[r2SCAN+rVV10] α-cristobalite SiO2(101) with a single-silanol density of 4.9 × 10^14 cm⁻², etch step (*O)2SiF2 + HF(g) → (*O)SiF3 + *OH (HF breaking the Si-O back bond, with a neighbouring group of the surface as the proton's relay; once the site has reacted with 1 HF), 1.63 nm² cell: d_Si-F (new bond, product) = 1.57 Å, length of the new O-H bond in the product (shorter of two) = 0.96 Å, length of the new O-H bond in the product (longer of two) = 0.97 Å
[ωB97M-V/SMD//B3LYP-D4] Si–Ge bond oxidation in Si(GeH3)2(OH)-GeH3 (SiGe cluster model) by aqueous H2O2, 3 further explicit waters, etchant at 1 mol/L, an alternative to the lowest path found, multistep oxidation (remark: this method missed its lab check; ωB97M-V's barriers for Ge and SiGe are far above those from measured etch rates): activation free energy at 25 °C (largest rise from the reactants or any earlier minimum) = 98.9 kJ/mol
[r2SCAN+rVV10] one Ne atom on free-standing monolayer h-BN with a ten-atom hole (two fused rings) whose 8 rim atoms each carry one H, the relaxed defect's two sides differ, and one is called the upper (remark: r2SCAN+rVV10 missed its lab check on the few such cases measured): permeation TS energy (gas-phase reference) = 0.021 eV, adsorption energy (in its physisorption well on the upper side, negative if bound) = -0.065 eV, barrier to pass through the sheet from its physisorption well on the upper side = 0.087 eV
[r2SCAN-D4/SMD//B3LYP-D4] HF-induced splitting of GeH(OH)2-SiH3 (SiGe model cluster) at its Ge–Si bond under aqueous conditions, 3 further explicit waters, etchant at 1 mol/L, associative path (remark: this method missed its lab check): relative Gibbs energy of the pre-reactive complex (25 °C, separated reactants as zero) = 11.8 kJ/mol, Gibbs energy change from the separated reactants to the first intermediate (adduct) at 25 °C = 45.3 kJ/mol, ΔG of TS2 vs. separated reactants (Ge–Si cleavage, 25 °C) = 146.3 kJ/mol, Gibbs energy of the 2nd intermediate with respect to the infinitely separated reactants at 25 °C (bond ruptured, new group attached to the centre) = 138.2 kJ/mol, relative free energy of the product complex (PC) at 25 °C, with the sum of the isolated reactants set to zero = -15.4 kJ/mol
[harmonic transition-state theory on rev-vdW-DF2] splitting of chemisorbed SiClF into adsorbed SiF and a chlorine adatom on Si-terminated MoSi2(112) with the tetragonal structure (remark: this method missed its lab check on barriers): log10 k_fwd (s⁻¹) at 200 °C = 9.2, log10 k_fwd (s⁻¹) at 300 °C = 9.8, log10 k_fwd (s⁻¹) at 400 °C = 10.2
[rev-vdW-DF2] oxygen replacing one aluminum atom in the outermost layer of the (110) surface of CoAl terminated by aluminum and cobalt, O relaxes off the site (remark: this method missed its lab check on pure metals; metastable, as the impurity lies lower away from the site): E_sub (O from H2O(g) − H2(g), Al to Al(s)) = 2.47 eV, E_seg (vs. equivalent site 4.1 Å deep, negative when this site is preferred) = -1.85 eV
[harmonic transition-state theory on r2SCAN+rVV10//rev-vdW-DF2] CoH(PF3)* → CoH* + PF3* on Co(0001) (remark: the same calculation in rev-vdW-DF2 missed its lab check on barriers): log10(k_rev/s⁻¹) at 300 °C, per site at unit coverages = 7.4
[HSE06 ΔSCF] a-HfO2 on a-In3GaZn2O8, Ga atom (bonded to 4 O at 1.79 to 1.95 Å; 6.1 Å from the defect's centre; 1.1 Å into the amorphous In3GaZn2O8 from the interface) at an O vacancy with added H (charge +3; 0.3 Å into the amorphous HfO2 from the interface) in a stack (remark: atoms' shifts narrowly missed their lab check; one small model of the interface; includes a wider rearrangement of the stack; atoms move off their sites; the passivant doesn't stay bonded at the defect): core-level shift (CLS) of Ga 2p from its mean binding energy inside the pristine (defect-free) amorphous In3GaZn2O8 = 0.55 eV